Relaxed structures from a DFT study of these cases:
- an O vacancy with 2 Al in place of 2 Hf beside it near the interface of amorphous HfO2 on amorphous InGaZnO4
- an O vacancy near the interface of amorphous HfO2 on amorphous InGaZnO4

They can include metastable forms and reference structures, such as a clean host or a free molecule. Learned potentials proposed many of the starting structures, and made any amorphous part.

A periodic cell (Al2Ga20Hf38In20O159Zn20), relaxed in r2SCAN:
259
Lattice="11 0 0 0 11 0 0 0 26.3517" pbc="T T T"
O 7.873 1.05 0.048
O 6.04 8.41 0.134
In 1.715 9.32 0.261
O 4.397 5.703 0.429
O 5.166 0.107 0.452
Ga 0.86 4.338 0.717
O 3.436 8.274 0.664
In 9.53 2.158 0.882
O 10.357 5.594 0.86
Zn 5.212 2.04 0.994
O 0.196 7.957 1.144
O 7.636 9.8 1.531
Zn 6.932 7.493 1.638
O 7.162 5.44 1.685
In 4.846 9.583 1.81
In 1.879 1.072 1.887
In 9.685 9.528 1.885
O 0.734 10.304 1.879
O 0.723 2.848 1.977
O 1.817 5.372 2.01
Zn 7.262 0.624 2.053
O 3.64 2.206 2.203
Ga 8.986 5.532 2.206
In 3.638 6.592 2.175
O 6.606 2.452 2.334
O 8.747 7.457 2.333
Ga 0.659 6.8 2.525
O 9.217 3.698 2.62
O 9.234 0.919 2.68
O 5.307 7.767 2.83
O 3.217 10.511 2.794
Zn 6.173 4.226 2.923
Zn 2.965 3.813 2.97
O 2.014 7.852 3.143
O 5.847 10.892 3.378
O 4.507 4.931 3.502
Ga 1.683 9.66 3.562
Zn 4.25 1 3.709
O 10.438 5.957 3.656
Zn 8.167 2.466 3.822
In 0.078 3.861 3.777
O 10.249 9.294 3.958
O 1.221 0.66 4.092
In 10.204 0.373 4.608
O 1.953 3.993 4.633
O 7.549 6.006 4.574
In 9.045 7.603 4.565
In 5.674 7.141 4.808
Ga 6.814 10.368 4.829
O 6.795 3.248 5.014
O 7.201 8.63 5.006
O 3.572 6.72 5.079
O 10.155 2.682 5.197
O 8.188 0.618 5.253
O 3.749 1.851 5.39
O 2.178 9.524 5.379
In 3.567 4.711 5.709
Ga 7.212 4.791 5.91
In 2.043 0.657 6.075
Zn 5.486 2.116 6.066
Ga 2.927 8.038 6.127
O 5.909 0.085 6.272
O 5.539 5.46 6.425
O 9.816 7.575 6.548
O 10.997 10.753 6.535
O 4.714 8.405 6.726
Ga 10.629 3.164 6.924
Zn 0.282 8.847 6.881
Ga 7.853 0.968 7.08
O 8.338 4.911 7.355
O 1.73 7.564 7.417
Ga 4.859 10.104 7.421
O 1.009 1.996 7.531
O 0.045 4.877 7.458
O 6.577 2.208 7.672
Ga 9.696 6.168 7.695
O 3.139 10.727 7.695
O 9.261 2.192 7.775
O 3.102 4.425 7.815
Zn 5.44 6.897 7.794
Zn 1.678 5.77 8.189
O 8.544 10.65 8.161
In 10.486 0.523 8.494
O 7.123 7.235 8.681
Zn 2.191 2.713 8.845
In 7.819 3.494 8.895
O 5.811 10.33 8.939
O 0.58 9.673 8.986
O 4.124 2.451 9.239
In 7.563 9.147 9.198
Ga 2.395 10.106 9.277
Zn 5.713 1.259 9.357
Ga 4.397 4.383 9.366
O 4.425 6.34 9.354
O 10.16 6.885 9.449
O 6.229 4.469 9.976
O 3.632 8.945 9.98
O 9.255 4.134 10.236
O 1.876 5.931 10.156
O 2.217 0.596 10.315
O 7.282 1.995 10.338
Ga 10.838 8.506 10.256
O 10.177 1.081 10.535
O 1.133 3.104 10.53
In 6.257 6.566 10.593
Ga 3.072 7.274 10.618
O 9.173 9.306 10.666
Ga 9.54 5.808 10.866
O 3.667 4.072 11.127
O 6.445 8.742 11.082
O 5.216 0.596 11.238
Ga 4.901 9.802 11.194
In 3.603 1.866 11.328
O 1.334 8.189 11.312
In 8.338 0.569 11.388
Ga 1.673 4.601 11.389
Zn 0.828 0.535 11.582
O 8.073 6.524 11.612
In 10.21 2.961 11.697
Zn 6.817 3.243 11.87
O 4.365 6.695 11.954
O 10.761 5.122 12.209
In 8.272 8.584 12.518
O 0.2 10.149 12.683
O 8.384 2.334 12.796
Ga 4.122 4.995 12.752
O 4.084 9.34 12.768
O 0.405 1.927 13.103
O 5.691 4.096 13.141
O 2.305 4.214 13.14
O 10.106 7.728 13.215
Ga 0.894 8.501 13.15
O 7.964 10.675 13.153
O 3.111 1.171 13.271
Zn 5.192 7.925 13.49
Al 10.692 6.141 13.732
O 1.374 6.713 13.85
O 7.011 7.861 13.905
Zn 10.833 0.217 14.137
Hf 2.062 2.563 14.22
Zn 3.413 10.37 14.233
O 4.154 5.703 14.524
Hf 7.88 1.21 14.694
O 1.86 8.995 14.782
O 9.627 5.668 15.064
O 6.28 2.477 15.21
Zn 8.024 6.948 15.191
Hf 5.469 4.346 15.345
Hf 2.827 7.079 15.289
O 4.553 8.225 15.342
O 9.46 0.285 15.446
O 3.588 2.98 15.641
O 1.085 0.379 15.681
O 9.145 2.771 15.673
O 6.596 0.025 15.814
O 0.909 2.903 15.791
O 6.786 5.667 15.923
O 4.068 10.762 16.012
Al 9.37 4.412 16.314
O 1.98 5.531 16.298
Hf 5.014 1.426 16.468
Hf 5.736 9.249 16.602
Hf 10.572 1.559 16.688
O 7.607 8.324 16.654
Hf 1.153 9.692 16.775
O 10.736 8.049 17.066
O 2.406 7.916 17.168
Hf 2.106 3.559 17.33
O 5.296 4.214 17.379
O 10.879 4.442 17.408
O 8.39 4.713 17.766
Hf 0.893 6.485 17.764
O 10.519 10.587 17.814
O 5.172 7.507 17.866
Hf 6.633 6.031 18.046
O 6.028 1.514 18.138
Hf 9.007 8.778 18.074
O 3.551 2.267 18.174
O 2.324 10.292 18.224
O 9.387 2.029 18.275
O 1.078 2.051 18.331
O 5.156 9.953 18.521
O 7.984 10.409 18.648
O 2.166 5.077 18.805
O 8.078 7.202 19.032
Hf 3.61 8.537 18.971
Hf 5.22 3.223 19.209
Hf 9.825 3.889 19.19
O 10.616 5.998 19.352
Hf 2.57 0.881 19.546
Hf 9.583 0.495 19.581
O 1.621 7.674 19.588
O 5.763 5.272 19.68
Hf 6.314 0.24 19.797
O 9.985 8.721 19.947
O 6.835 2.528 20.247
O 4.535 1.278 20.341
O 8.558 4.822 20.397
O 0.434 0.163 20.506
O 2.963 9.93 20.537
Hf 1.356 5.672 20.569
O 4.236 7.608 20.636
O 9.629 2.268 20.733
O 0.399 3.966 20.741
O 4.089 3.825 20.808
Hf 9.22 6.743 20.783
O 8.109 0.18 20.977
Hf 0.746 9.115 20.996
O 2.225 1.949 21.3
O 5.972 9.904 21.463
Hf 4.665 5.712 21.568
Hf 7.623 3.569 21.747
Hf 0.335 2.178 21.842
O 0.136 6.993 21.77
O 7.905 7.81 21.847
O 2.569 5.967 22.085
Hf 4.143 9.219 22.223
Hf 4.102 2.325 22.304
O 6.488 5.198 22.251
Hf 7.881 9.764 22.408
O 10.084 9.541 22.533
O 2.038 8.716 22.552
O 4.013 0.217 22.813
O 8.907 5.5 22.792
O 6.151 2.449 22.876
O 5.067 7.382 23.07
O 4.135 4.279 23.216
O 8.729 2.818 23.288
O 0.603 0.776 23.432
O 0.398 3.356 23.495
Hf 7.244 6.686 23.526
Hf 1.514 7.02 23.503
O 8.507 0.058 24.026
O 7.231 8.724 24.122
O 3.232 2.099 24.274
Hf 9.674 4.399 24.336
Hf 10.396 10.395 24.361
O 6.111 0.285 24.548
O 3.934 9.257 24.482
Hf 7.274 1.997 24.568
O 0.083 6.008 24.58
O 2.934 6.368 24.744
Hf 4.11 0.231 24.851
O 5.891 5.842 24.87
O 0.62 8.611 24.894
Hf 1.181 2.056 24.973
Hf 3.979 4.352 25.171
O 8.505 6.336 25.196
Hf 4.593 7.428 25.292
O 8.203 3.617 25.6
O 5.539 3.063 25.716
Hf 7.278 10.014 25.782
O 10.783 0.787 25.901
O 10.731 3.332 25.915
Hf 10.147 7.25 25.866
O 9.3 9.221 25.905
O 2.24 3.684 26
O 2.369 0.373 26.111
Zn 6.806 4.814 26.252

A periodic cell (Al2Ga20Hf38In20O159Zn20), relaxed in r2SCAN:
259
Lattice="11 0 0 0 11 0 0 0 26.3517" pbc="T T T"
O 7.954 1.146 0.071
O 6.04 8.52 0.114
O 4.361 5.827 0.336
In 1.687 9.445 0.251
O 5.185 0.224 0.488
O 3.414 8.402 0.625
Ga 0.823 4.382 0.721
O 10.349 5.647 0.786
Zn 5.148 2.14 1.007
In 9.646 2.114 0.95
O 0.182 7.995 1.172
O 7.199 5.54 1.528
O 7.695 9.86 1.507
Zn 6.896 7.563 1.603
In 4.833 9.677 1.807
In 9.688 9.477 1.931
O 0.738 10.348 1.942
Zn 7.247 0.685 2.028
In 1.907 1.131 1.965
O 0.649 2.844 1.965
O 1.792 5.418 2.004
In 3.593 6.705 2.039
Ga 8.995 5.589 2.132
O 3.623 2.316 2.304
O 6.546 2.532 2.355
O 8.683 7.479 2.385
O 9.192 3.765 2.581
Ga 0.658 6.846 2.575
Zn 6.152 4.356 2.653
O 9.163 1.017 2.808
O 5.252 7.838 2.795
O 3.241 10.605 2.877
Zn 2.994 3.989 3.006
O 2.041 7.887 3.158
O 4.582 5.129 3.334
O 5.886 10.956 3.343
O 10.411 5.978 3.643
Ga 1.728 9.698 3.602
Zn 8.101 2.554 3.746
Zn 4.312 1.112 3.78
In 0.003 3.858 3.79
O 10.13 9.266 4.011
O 1.179 0.625 4.179
O 1.877 4.002 4.594
O 7.442 5.866 4.559
In 8.887 7.565 4.591
In 10.114 0.332 4.668
In 5.488 6.888 4.688
Ga 6.657 10.232 4.847
O 6.986 8.47 5.019
O 10.113 2.637 5.218
O 6.907 3.018 5.17
O 3.432 6.45 5.202
O 8.102 0.301 5.436
O 2.159 9.439 5.415
O 3.713 2.099 5.48
In 3.453 4.404 5.875
Ga 7.141 4.657 5.912
O 5.423 10.944 6.02
In 2.006 0.586 6.125
Zn 5.518 1.959 6.098
Ga 2.804 7.868 6.125
O 5.443 5.208 6.467
O 9.67 7.505 6.584
O 10.942 10.684 6.588
O 4.56 8.225 6.773
Ga 10.578 3.1 6.942
Zn 0.156 8.77 6.906
Ga 7.945 0.85 7.176
O 8.25 4.801 7.385
O 1.586 7.479 7.434
Ga 4.713 9.947 7.373
O 0.962 1.929 7.544
O 10.95 4.815 7.493
O 6.56 1.954 7.729
Ga 9.573 6.084 7.718
Zn 5.36 6.734 7.748
O 9.255 2.104 7.834
O 3.035 10.659 7.757
O 2.957 4.307 7.946
Zn 1.568 5.708 8.239
O 8.553 10.563 8.341
In 10.505 0.446 8.569
O 7.05 7.101 8.676
O 5.787 10.194 8.805
Zn 2.133 2.622 8.873
In 7.745 3.369 8.905
O 0.474 9.544 9.025
In 7.494 9.016 9.21
Zn 5.646 1.091 9.342
O 4.066 2.327 9.282
Ga 2.295 9.954 9.304
Ga 4.319 4.26 9.423
O 4.339 6.209 9.359
O 10.029 6.779 9.509
O 3.576 8.802 9.938
O 6.163 4.349 9.975
O 1.769 5.821 10.213
O 9.197 3.977 10.261
Ga 10.732 8.399 10.315
O 2.125 0.417 10.382
O 7.212 1.861 10.361
O 1.084 2.944 10.548
In 6.144 6.47 10.543
O 10.117 0.928 10.609
Ga 2.969 7.167 10.641
O 9.058 9.139 10.771
Ga 9.512 5.643 10.895
O 6.359 8.597 11.068
O 5.151 0.435 11.192
O 3.604 3.956 11.188
Ga 4.812 9.654 11.163
In 3.525 1.713 11.33
O 1.291 8.152 11.299
In 8.253 0.424 11.416
Ga 1.64 4.433 11.401
Zn 0.758 0.361 11.666
In 10.157 2.798 11.722
O 7.951 6.201 11.679
Zn 6.747 3.119 11.825
O 4.247 6.604 11.977
O 10.743 4.946 12.2
In 8.286 8.503 12.695
O 3.94 9.264 12.724
O 8.294 2.213 12.821
Ga 3.969 4.949 12.832
O 0.041 9.997 12.759
O 5.706 4.22 13.026
O 0.369 1.802 13.131
O 10.108 7.482 13.111
O 2.224 4.09 13.194
Ga 0.882 8.398 13.156
O 7.891 10.543 13.212
O 3.091 1.086 13.28
Zn 7.171 5.734 13.405
Zn 5.063 7.904 13.459
Al 10.85 5.97 13.689
O 1.471 6.659 13.796
O 6.878 7.569 13.801
Zn 10.831 0.109 14.225
Zn 3.345 10.311 14.211
Hf 1.999 2.421 14.305
O 4.079 5.566 14.647
Hf 7.809 1.088 14.752
O 1.799 8.935 14.793
O 6.064 2.263 15.141
O 7.263 4.868 15.052
O 10.082 5.373 15.139
O 4.561 8.084 15.32
Hf 5.393 4.163 15.351
O 9.452 0.268 15.497
Hf 2.755 7.092 15.451
O 1.144 0.42 15.662
O 8.939 2.671 15.731
O 3.577 2.929 15.692
O 0.855 2.923 15.802
Al 8.728 4.4 15.838
O 6.597 10.909 15.893
O 4.015 10.649 15.969
O 1.642 5.681 16.429
Hf 4.942 1.275 16.572
Hf 5.683 9.172 16.616
Hf 10.544 1.613 16.743
Hf 1.209 9.709 16.819
O 7.455 8.194 16.883
O 10.657 8.111 16.951
Hf 10.745 6.048 17.085
O 2.577 8.16 17.168
O 5.707 4.511 17.282
Hf 2.093 3.58 17.425
O 8.681 5.298 17.364
O 0.042 4.097 17.701
O 10.575 10.658 17.792
O 5.145 7.589 17.945
O 6.156 1.668 18.094
Hf 6.742 6.354 18.116
Hf 9.006 8.898 18.057
O 3.694 2.337 18.16
O 2.339 10.412 18.28
O 1.209 1.981 18.378
O 9.417 2.001 18.371
O 5.157 10.149 18.428
O 8.023 10.517 18.626
O 2.571 4.925 18.85
Hf 3.578 8.686 18.987
Hf 5.359 3.376 19.153
O 10.645 6.133 19.177
O 8.174 7.358 19.178
Hf 9.985 3.758 19.358
Hf 2.669 0.958 19.594
Hf 9.728 0.424 19.663
O 5.864 5.478 19.663
O 1.744 7.916 19.711
Hf 6.409 0.376 19.756
O 10.05 9.088 19.895
O 6.945 2.681 20.217
Hf 1.482 5.881 20.166
O 4.665 1.381 20.341
O 8.594 4.846 20.262
O 0.621 0.274 20.574
O 4.315 7.735 20.642
O 3.077 10.075 20.588
O 0.467 4.136 20.727
O 9.831 2.239 20.777
O 4.362 3.891 20.818
Hf 9.313 6.713 20.809
O 8.169 0.285 20.978
Hf 0.834 9.225 21.01
O 2.369 2.12 21.317
O 6.063 9.981 21.432
Hf 4.696 5.841 21.52
O 0.154 7.116 21.671
Hf 7.659 3.719 21.776
Hf 0.499 2.305 21.887
O 2.569 5.984 21.86
O 8.049 7.874 21.856
O 6.526 5.327 22.239
Hf 4.236 9.33 22.216
Hf 4.219 2.433 22.301
Hf 7.952 9.832 22.375
O 10.136 9.649 22.537
O 2.125 8.755 22.57
O 8.957 5.495 22.679
O 4.122 0.345 22.827
O 6.27 2.563 22.902
O 5.114 7.484 23.051
O 8.872 2.871 23.206
O 4.163 4.376 23.191
Hf 1.571 6.992 23.314
O 0.682 0.866 23.46
O 0.521 3.462 23.535
Hf 7.286 6.791 23.503
O 8.56 0.155 24.022
O 7.252 8.832 24.088
O 3.285 2.211 24.305
Hf 9.747 4.466 24.296
Hf 10.46 10.457 24.353
Hf 7.45 2.018 24.508
O 0.149 6.079 24.507
O 4.009 9.381 24.468
O 6.172 0.395 24.594
O 2.977 6.434 24.617
Hf 4.175 0.339 24.864
O 5.947 5.986 24.851
O 0.655 8.708 24.89
Hf 1.242 2.113 25.017
Hf 3.943 4.427 25.139
O 8.604 6.438 25.074
Hf 4.603 7.52 25.231
O 8.191 3.727 25.436
O 5.495 3.216 25.791
Hf 10.227 7.328 25.796
Hf 7.331 10.076 25.772
O 10.86 0.796 25.939
O 10.709 3.348 25.905
O 9.326 9.266 25.863
O 2.228 3.765 26.033
Zn 6.782 4.824 26.145
O 2.429 0.481 26.163

A periodic cell (Al2Ga20Hf38In20O159Zn20), relaxed in r2SCAN:
259
Lattice="11 0 0 0 11 0 0 0 26.3517" pbc="T T T"
O 7.96 1.141 0.061
O 6.051 8.499 0.108
O 4.345 5.823 0.321
In 1.685 9.438 0.271
O 5.19 0.21 0.489
O 3.421 8.398 0.617
Ga 0.819 4.374 0.72
O 10.335 5.629 0.766
Zn 5.149 2.131 1.024
In 9.646 2.099 0.964
O 0.169 7.981 1.177
O 7.192 5.516 1.539
O 7.68 9.866 1.511
Zn 6.887 7.537 1.608
In 4.843 9.677 1.824
In 9.675 9.465 1.945
O 0.73 10.343 1.947
In 1.898 1.13 1.982
O 0.644 2.843 1.965
O 1.788 5.416 2.001
In 3.594 6.701 2.035
Zn 7.244 0.677 2.067
Ga 8.997 5.58 2.132
O 3.618 2.319 2.315
O 6.552 2.519 2.369
O 8.668 7.467 2.396
O 9.184 3.755 2.595
Ga 0.661 6.846 2.587
Zn 6.17 4.342 2.717
O 9.173 1.002 2.803
O 5.25 7.836 2.795
O 3.236 10.61 2.86
Zn 3.007 3.993 3.029
O 2.044 7.893 3.151
O 4.582 5.146 3.34
O 5.859 10.954 3.394
O 10.408 5.972 3.637
Ga 1.742 9.703 3.613
Zn 4.288 1.116 3.803
Zn 8.109 2.531 3.795
In 0.001 3.857 3.797
O 10.104 9.259 4.019
O 1.176 0.62 4.189
O 1.877 4.021 4.603
O 7.414 5.875 4.596
In 8.87 7.563 4.616
In 10.114 0.316 4.68
In 5.474 6.909 4.705
Ga 6.644 10.261 4.911
O 6.976 8.493 5.034
O 10.102 2.648 5.227
O 6.87 3.044 5.177
O 3.422 6.488 5.237
O 8.083 0.406 5.391
O 2.221 9.467 5.408
O 3.678 2.068 5.503
In 3.404 4.448 5.928
Ga 7.112 4.666 5.959
Zn 5.471 2.002 6.145
In 1.991 0.562 6.168
Ga 2.802 7.906 6.178
O 5.493 10.971 6.168
O 5.404 5.212 6.49
O 9.652 7.496 6.601
O 10.946 10.67 6.587
O 4.558 8.271 6.815
Ga 10.573 3.122 6.951
Zn 0.103 8.756 7.014
Ga 7.889 0.979 7.136
O 8.222 4.831 7.425
O 10.939 4.83 7.514
O 1.594 7.508 7.494
Ga 4.661 9.981 7.48
O 0.936 1.936 7.565
O 6.532 2.081 7.768
Ga 9.552 6.101 7.786
Zn 5.308 6.743 7.754
O 2.96 10.631 7.836
O 9.239 2.158 7.854
O 2.908 4.344 7.991
O 8.491 10.615 8.198
Zn 1.513 5.744 8.335
In 10.45 0.433 8.554
O 7.008 7.144 8.639
Zn 2.066 2.693 8.886
O 5.738 10.266 8.923
In 7.822 3.456 9.004
O 0.363 9.518 9.036
In 7.471 9.071 9.107
Zn 5.644 1.216 9.383
O 3.994 2.402 9.383
O 4.327 6.191 9.383
Ga 2.209 9.819 9.392
Ga 4.277 4.283 9.521
O 9.978 6.766 9.517
O 3.681 8.78 9.837
O 6.131 4.351 10.038
O 1.781 5.818 10.316
O 7.251 1.916 10.37
O 9.245 4.102 10.407
Ga 10.642 8.352 10.389
O 2.083 0.281 10.473
In 6.197 6.479 10.515
O 10.125 0.982 10.594
Ga 3.039 7.18 10.626
O 8.963 9.372 10.627
O 1.231 2.875 10.683
Ga 4.865 9.726 11.029
O 1.478 8.327 11.122
O 6.397 8.609 11.059
O 5.128 0.526 11.199
Ga 9.642 5.78 11.185
In 3.395 1.68 11.339
In 8.253 0.435 11.371
O 3.548 4.007 11.407
Ga 1.609 4.444 11.543
Zn 0.644 0.22 11.666
O 7.879 6.156 11.739
In 10.184 2.802 11.784
Zn 6.808 3.159 11.855
O 4.384 6.668 11.964
O 10.164 7.456 12.1
O 10.846 4.805 12.397
In 8.261 8.517 12.481
O 4.046 9.294 12.639
Ga 4.158 5.044 12.818
O 10.943 9.801 12.766
O 8.299 2.197 12.856
Ga 0.893 8.218 12.935
O 5.794 4.219 13.1
O 0.321 1.606 13.162
O 7.893 10.543 13.174
O 3.16 1.054 13.31
Zn 5.249 8.03 13.37
O 1.911 3.984 13.489
Zn 7.263 5.811 13.521
O 1.579 6.626 13.572
O 7.038 7.682 13.869
Zn 3.415 10.248 14.144
Al 0.672 5.186 14.183
Zn 10.747 10.912 14.22
Hf 1.923 2.154 14.389
O 4.039 5.489 14.626
Hf 7.78 1.042 14.697
O 1.798 8.873 14.714
O 6.037 2.207 15.139
O 7.227 4.89 15.139
O 10.105 5.249 15.088
O 4.619 8.058 15.232
Hf 5.373 4.09 15.348
Hf 2.801 7.149 15.337
O 9.394 0.183 15.493
O 1.119 0.361 15.613
O 8.902 2.606 15.719
O 3.536 2.821 15.745
O 0.781 2.866 15.849
Al 8.732 4.343 15.793
O 1.454 5.627 15.93
O 6.558 10.857 15.859
O 3.958 10.584 15.955
Hf 4.928 1.192 16.575
Hf 5.718 9.118 16.583
Hf 10.474 1.509 16.707
Hf 1.227 9.641 16.787
O 7.466 8.142 16.886
O 10.653 8.082 16.934
Hf 10.696 6.014 17.042
O 2.546 8.031 17.12
O 5.696 4.446 17.288
O 8.733 5.259 17.328
Hf 2.1 3.447 17.427
O 0.144 4.157 17.752
O 10.59 10.607 17.765
O 5.137 7.529 17.901
O 6.155 1.617 18.084
Hf 6.735 6.304 18.096
Hf 9.013 8.855 18.063
O 3.691 2.265 18.205
O 2.348 10.337 18.252
O 1.203 1.916 18.394
O 9.435 1.975 18.352
O 5.168 10.103 18.386
O 8.042 10.489 18.606
O 2.548 4.991 18.659
Hf 3.598 8.629 18.966
Hf 5.375 3.325 19.148
O 10.642 6.156 19.162
O 8.165 7.309 19.17
Hf 10.022 3.72 19.34
Hf 2.681 0.886 19.611
Hf 9.756 0.384 19.659
O 5.878 5.438 19.653
O 1.757 7.893 19.685
Hf 6.43 0.341 19.752
O 10.05 9.073 19.887
Hf 1.493 5.856 20.09
O 6.96 2.642 20.211
O 8.62 4.793 20.238
O 4.689 1.335 20.351
O 0.649 0.215 20.561
O 4.336 7.696 20.613
O 3.114 10.028 20.566
O 0.509 4.111 20.691
O 9.875 2.2 20.757
O 4.337 3.862 20.784
Hf 9.318 6.667 20.801
O 8.193 0.253 20.962
Hf 0.836 9.177 21.009
O 2.382 2.071 21.309
O 6.082 9.95 21.417
Hf 4.705 5.805 21.508
O 0.164 7.089 21.642
Hf 7.677 3.693 21.772
O 2.572 5.947 21.801
O 8.069 7.846 21.85
Hf 0.52 2.292 21.894
O 6.538 5.298 22.226
Hf 4.258 9.303 22.213
Hf 4.234 2.404 22.294
Hf 7.975 9.802 22.372
O 10.152 9.622 22.535
O 2.141 8.711 22.554
O 8.97 5.459 22.654
O 4.131 0.318 22.822
O 6.284 2.54 22.89
O 5.124 7.457 23.032
O 8.898 2.845 23.192
O 4.176 4.351 23.172
Hf 1.587 6.939 23.277
O 0.685 0.855 23.455
O 0.539 3.458 23.526
Hf 7.287 6.772 23.497
O 8.568 0.133 24.011
O 7.251 8.817 24.075
O 3.291 2.192 24.29
Hf 9.752 4.458 24.295
Hf 10.468 10.441 24.359
Hf 7.471 1.993 24.5
O 0.161 6.07 24.494
O 4.027 9.361 24.455
O 6.175 0.386 24.593
O 2.994 6.407 24.581
Hf 4.178 0.321 24.866
O 5.955 5.971 24.85
O 0.66 8.709 24.9
Hf 1.246 2.095 25.022
O 8.622 6.427 25.043
Hf 3.94 4.412 25.128
Hf 4.608 7.503 25.233
O 8.174 3.728 25.4
O 5.476 3.21 25.805
Hf 10.237 7.321 25.789
Hf 7.328 10.064 25.776
O 10.864 0.778 25.934
O 10.704 3.328 25.899
O 9.318 9.25 25.862
O 2.223 3.755 26.022
O 2.432 0.476 26.159
Zn 6.766 4.798 26.161
